crystal; space group; system; measured; method; result
Zn5S4Se; R3m; -; -; PBE; lowest zone-centre optic mode frequency (negative when imaginary) 49.05 cm^-1
(11-20) AlNbN2 surface; R-3m, no. 166; 5.8 Å thin film; -; PBEsol; work function Φ 3.96 eV
(0 0 1) rock-salt HfC surface; Fm-3m, no. 225; 9.3 Å thin film; HfC (Fm-3m): work function = 3.47 eV (298 K); rVV10; work function Φ 4.20 eV
Ga2SeS; P6_3mc, no. 186; 2D sheet, 2-layer; -; GLLB-SC; calculated band gap 2.97 eV